First-principles data

* fcc Au(111) on orthorhombic BaSiN2(010): r2SCAN+rVV10 (remark: this method failed a lab check: work of separation) work of separation 0.906 J/m²
* δ-Ni2Si(001) on hexagonal AgCoO2(0001): r2SCAN+rVV10 shortest distance across 2.49 Å, interface dipole 0.176 eV
* HfMnFe4 (space group F-43m): r2SCAN calculated band gap 0.0 eV
* hexagonal WS2(0001) on tetragonal HfO2(101): r2SCAN+rVV10 work of separation 0.362 J/m², shortest distance across 2.97 Å, interface dipole -0.0838 eV
* Fm-3m Ar(100) on P42/mnm SnO2(100), fit 2: r2SCAN+rVV10 work of separation 0.180 J/m², shortest distance across 3.21 Å, interface dipole -0.401 eV
* rock-salt LiF(100) on tetragonal LaOF(001): r2SCAN+rVV10 work of separation 0.537 J/m², shortest distance across 1.87 Å, interface dipole -1.08 eV
* Pm-3m Ti3AlN(110) on P6/mmm NdGa2(10-11), fit 2: r2SCAN+rVV10 work of separation 2.88 J/m², shortest distance across 2.66 Å, contact potential -0.467 eV
* hexagonal BeO(11-20) on cubic BP(110): r2SCAN+rVV10 work of separation 0.0637 J/m², shortest distance across 1.54 Å, interface dipole -1.49 eV
* cubic RuAl(100) on orthorhombic LaOS(110), lattice match 2: r2SCAN+rVV10 (remark: this method failed a lab check: work of separation) work of separation 2.61 J/m²
* cubic GeTe(100) on cubic AlP(110): r2SCAN+rVV10 work of separation 0.710 J/m², shortest distance across 2.43 Å, interface dipole -0.411 eV
* Im-3m Nb(110) on Pnma CaSc2O4(001): r2SCAN+rVV10 with HSE06 band edges (remark: this method failed a lab check: a barrier's change between two metals on one substrate) electron barrier 1.13 eV, hole barrier 4.06 eV
* hexagonal Nd(0001) on a zinc-blende BeTe(110) substrate: r2SCAN+rVV10 with HSE06 band edges (remark: this method failed a lab check: a barrier's change between two metals on one substrate; 4f levels left out) electron barrier 1.01 eV, hole barrier 1.37 eV
* Tl(0001) on TiO2(110) (brookite structure): r2SCAN+rVV10 spacing 2.20 Å
* Fd-3m C(110) on Cc Cu2GeS3(010): r2SCAN+rVV10 shortest distance across 1.83 Å
* tetragonal SnO2(110)/monoclinic HgCdO2(100) interface: r2SCAN+rVV10 with HSE06 band edges valence offset (film less substrate) -1.81 eV, conduction offset (film less substrate) -0.808 eV
* cubic TaC(100) on hexagonal Nb2GaC(0001): r2SCAN+rVV10 work of separation 4.03 J/m², shortest distance across 2.24 Å, contact potential -1.08 eV
* tetragonal Ti2N(110) on a spinel ZnAl2S4(111) substrate: r2SCAN+rVV10 with HSE06 band edges (remark: this method failed a lab check: a barrier's change between two metals on one substrate) electron barrier 0.672 eV, hole barrier 2.74 eV
* MoTe2 on GeH: HSE06 with r2SCAN's spin-orbit shift calculated lower sheet's gap 1.95 eV, calculated upper sheet's gap 1.37 eV
* bilayer with ZrNCl on top of TiNBr: r2SCAN+rVV10 with HSE06 band edges (remark: this method failed a lab check: barrier for holes) hole barrier from the lower sheet into the upper 0.453 eV
* orthorhombic BaPd(010) on CaFe2O4-type SrY2O4(100), lattice match 3: r2SCAN+rVV10 shortest distance across 2.36 Å, interface dipole 1.15 eV
* fcc Cu(111) on an antiperovskite Na3OCl(100) substrate, lattice match 3: r2SCAN+rVV10 with HSE06 band edges (remark: this method failed a lab check: a barrier's change between two metals on one substrate) electron barrier 0.656 eV, hole barrier 3.01 eV
* bilayer with PtSSe on top of PtTeS: HSE06 with r2SCAN's spin-orbit shift calculated lower sheet's gap 1.23 eV, calculated upper sheet's gap 2.11 eV
* C49 ZrSi2(021) on hexagonal AuSn(10-10): r2SCAN+rVV10 work of separation 1.59 J/m², shortest distance across 2.44 Å, contact potential 0.522 eV
* P63/mmc PtSn(10-11) on P-4m2 InGaSb2(001) [zincblende (100)]: r2SCAN+rVV10 shortest distance across 2.44 Å, interface dipole 0.565 eV
* cubic perovskite BaTiO3: r2SCAN density 6.08 g/cm³, energy above competing phases 9 meV/atom, cohesive energy 6.43 eV/atom [experiment: density = 6 g/cm³ (cubic perovskite, approximate)]
* P63/mmc Mg(0001) on Pmc21 InGaN2(010) [wurtzite (10-10)], fit 3: r2SCAN+rVV10 shortest distance across 2.03 Å, interface dipole -0.382 eV
* tetragonal BaHI(001)/tetragonal AlInP2(112) [zincblende (110)] interface: r2SCAN+rVV10 with HSE06 band edges valence offset (film less substrate) -0.533 eV, conduction offset (film less substrate) 0.773 eV
* monoclinic HfZrO4(001) [ferroelectric hafnia (100)] on HfO2(010) [Pbca]: r2SCAN+rVV10 work of separation 3.76 J/m², shortest distance across 2.00 Å, interface dipole 0.402 eV
* anti-ThCr2Si2-type La2BiO2(103) on TiSi2(001) [Fddd], lattice match 4: r2SCAN+rVV10 work of separation 1.58 J/m², shortest distance across 1.93 Å, contact potential -0.0514 eV
* 413 MAX phase AlTi4N3(0001) on cubic ZrOS(110): r2SCAN+rVV10 shortest distance across 2.03 Å, interface dipole 0.584 eV
* MAX-phase Ti2AlN(0001) on monoclinic Bi2Se3O10(100): r2SCAN+rVV10 shortest distance across 1.76 Å, interface dipole -1.22 eV
* cubic PbS(111)/rhombohedral InSe(0001) interface: r2SCAN+rVV10 with HSE06 band edges valence offset (film less substrate) 1.38 eV, conduction offset (film less substrate) 0.697 eV